| Compound | Space group | Case | Theory | Remark | Result |
|---|---|---|---|---|---|
| Heusler AlCu2Zn | - | - | HSE06 | - | density of states within about 0.2 eV of the Fermi level 0.147 states/eV per atom |
| AlGa3In2NP5 | No. 8 | - | PBEsol | - | bulk modulus 84 GPa |
| LaMo2N6Y | No. 6 | +2.4% uniaxial deformation along [001] | PBEsol | without LO-TO splitting | top optical phonon 928 cm⁻¹ |
| Cd3Hg2MgS6 | No. 156 | - | PET-OMAD-S (machine-learned potential) | without LO-TO splitting | top optical phonon 355 cm⁻¹ |